According to PET-OMat-S (machine-learned potential), Te$_{3}$MoO$_{12}$ (space group Im-3m, no. 229) has a cell volume per atom of 13.9 A^3/atom.

At the DFT-PBE level, PtNiAs (space group P4/nmm, no. 129) shows a density of states N(E) averaged over approximately E$_{F}$ ± 0.2 eV of 0.738 states/eV per atom.

At the PBE+D4 level, As$_{2}$SeTe$_{2}$ (space group R3m, no. 160) (remark: without LO-TO splitting) shows a highest optical phonon frequency at Γ of 211 cm-1.

At the SevenNet-l3i5 (machine-learned potential) level, LaLuAl$_{2}$O$_{6}$ (space group Fm-3m, no. 225) shows a longitudinal wave speed c$_{L}$ in a polycrystal of 6.995 km/s, an isotropic aggregate V$_{S}$ of 4.028 km/s and a Debye temperature from elastic wave velocities of 607.6 K.

At the PET-OMat-S (machine-learned potential) level, Ag$_{3}$PTe$_{4}$ (space group I-42m, no. 121) (remark: without LO-TO splitting) shows a highest optical phonon frequency at Γ of 275 cm-1.

At the DFT-r2SCAN level, ordered NaTa$_{0.5}$Nb$_{0.5}$O$_{3}$ (space group Pmm2, no. 25) shows a largest O–ligand distance in the first coordination shell of 2.121 Å.

According to DFT-PBEsol, LaLuNi$_{2}$O$_{6}$ (space group Imm2, no. 44) (ferromagnetic (110) planes stacked antiferromagnetically) (remark: doubtful) has a magnetic moment of 0.00 Bohr magnetons per atom.

According to DFT-r2SCAN, wurtzite GaSb (space group P63mc) (-0.5% biaxial strain in the (0001) plane) has a cell volume per atom of 28.4 A^3/atom.

At the DFT-PBEsol level, a sheet of H2MnO2 (+2% biaxial strain in its plane) (remark: doubtful) shows a lowest optical phonon frequency at Γ (imaginary shown as negative) of 200.5 cm-1.

At the PBE+D3(BJ) level, ordered Ga$_{0.5}$Al$_{0.5}$P (space group Pmc2$_{1}$, no. 26) (+2.4% uniaxial deformation along [001], cell otherwise fixed) shows a hole conductivity effective mass (directional harmonic mean) of 0.336 m₀.

At the DFT-PBEsol level, NbW (space group Pm-3m) shows a density of states N(E) averaged over approximately E$_{F}$ ± 0.2 eV of 0.609 states/eV per atom and a ⟨v$_{F}$⟩ of 7.919 10⁵ m/s.

According to PET-MAD-S 1.6+D3(BJ) (machine-learned potential), ordered Sc$_{0.5}$In$_{0.5}$N (space group C2/m, no. 12) (under biaxial strain of +3% in the (001) plane) has a cell volume per atom of 12.3 A^3/atom.

According to DFT-PBEsol, a sheet of PbSe has a lowest optical phonon frequency at Γ (imaginary shown as negative) of 140.0 cm-1.

According to LDA (VWN), beta-Zr (space group Im-3m, no. 229) (remark: doubtful: it includes the strain energy of another functional's geometry) has an energy difference ΔE with respect to the P6/mmm phase of 73.03 meV per atom.

According to PET-MAD-S 1.6 (machine-learned potential), B$_{3}$AlP$_{3}$Sb (space group Amm2, no. 38) has a cell volume per atom of 15.2 A^3/atom.

According to TPSS, CuAu-ordered GaAs$_{0.5}$Sb$_{0.5}$ (remark: without LO-TO splitting) has a highest optical phonon frequency at Γ of 224 cm-1.